Computed values

At the DFT (r2SCAN) level, a (112̄0) slab of Co₂PtTe₆ (space group P3̄1m) (13.4 Å film) shows a mean distance to the nearest neighbour of 2.512 Å, a distance between the film's outermost nuclei of 12.05 Å and a shortest distance between two atoms of 2.418 Å. According to HSE12s, a (110) slab of AgHS (space group Ama2) (6.5 Å film) has an ionization potential of 6.3 eV. According to HSE06+D3, an ultrathin sheet of ordered HfS₀.₂Se₁.₆Te₀.₂ (space group Cm) (1 layer) has a cleavage energy of 0.2 J/m². At the MACE-MPA-0 (machine-learned potential) level, substitutional Lu on the Pt site in fluorite-type PtSn₂ (space group Fm3̄m) (1 in 8) shows a substitution energy of 1.6 eV. At the HISS level, Sr2Ga2Ge (space group C2/m) shows a calculated band gap of 0.0 eV. At the DFT (PBEsol) level, a neutral vacant Ni site (11-fold site) in HfNi₆Si₄ (space group P6̄m2) (33-atom cell) (remark: doubtful: the average over energy may be far from the value at the Fermi level itself, and can even change the other way) shows a density of states within about 0.4 eV of the Fermi level of 0.489 states/eV per atom. At the rVV10 level, a sheet of HfTiSSe3 (space group C2/m) (2 layers) shows a density of states within about 0.2 eV of the Fermi level of 0.140 states/eV per atom. According to hybrid DFT (HSE06), InSnO₃ (space group P3̄1m) has a calculated band gap of 2.2 eV.